Calculated properties

Ca₄Pd₃Ga (space group No. 25); DFT-r2SCAN; mean Bader charge (Ca): 1.35 e; mean Bader charge (Pd): -1.49 e; mean Bader charge (Ga): -0.91 e
YMgPd₄Ga₂ (space group No. 166); DFT-r2SCAN; mean Bader charge (Y): 1.78 e; mean Bader charge (Mg): 1.61 e; mean Bader charge (Pd): -0.98 e; mean Bader charge (Ga): 0.26 e
BaMnSe₂ (space group No. 14); r²SCAN+rVV10; mean Bader charge (Ba): 1.44 e; mean Bader charge (Mn): 1.08 e; mean Bader charge (Se): -1.26 e
Mg2MnNbO6 (space group P1); r²SCAN+U; mean Bader charge (Mg): 1.76 e; mean Bader charge (Mn): 1.85 e; mean Bader charge (Nb): 2.85 e; mean Bader charge (O): -1.37 e